PdGd [Cmcm] | r2SCAN+D3 | net magnetization 3.71 μ_B/atom